crystal & symmetry & system & theory & remark & surface energy γ [J m⁻²] \\
\hline
W2Ca2N5(001) slab & C2/m, #12 & 11.4 Å thick film & PET-MAD-S 1.6 (machine-learned potential) & - & 0.7 \\
Sc2ZrAl5 & I4/mmm & (100) surface, 4.1 Å film & mBEEF & doubtful: it includes the strain energy of another functional's geometry & 1.4 \\
Cr4Mo3V2(10-10) slab & P-3m1, #164 & 7.3 Å thick film & HSE & doubtful: it includes the strain energy of another functional's geometry & 3.6 \\
TaWAu & P4/nmm & (100) surface, 4.9 Å film & GGA-PBEsol & - & 2.8 \\
TaGeSb & P4/nmm & (100) surface, 7.4 Å film & GGA-PBEsol & - & 1.7 \\
antifluorite Li2O(110) slab & - & 14.6 Å thick film & vdW-DF3-opt1 & doubtful: it includes the strain energy of another functional's geometry & 1.1 \\
Pt4CuSn & C2/m & (100) surface, 6.6 Å film & r²SCAN & - & 1.5 \\
Al6PAs5(100) slab & C2, #5 & 6.0 Å thick film & r²SCAN & - & 0.9 \\